Within r2SCAN, AlCoNi6 in Fm-3m, cubic is found to have a density of 8.41 g/cm³, an energy above competing phases of 19 meV/atom, a cohesive energy of 4.73 eV/atom and a states at Fermi level of 0.83 per eV per atom.
Pr3SbTe2 in Immm, orthorhombic (wavelength: 633, thickness: 10) was studied in PBEsol, for the best-conducting or the mean polarisation (remark: above a zero of ε1 at 1.42 eV that is too damped to count), where its energy of the lowest plasmon for the best-conducting or the mean polarisation equals 14.49 eV.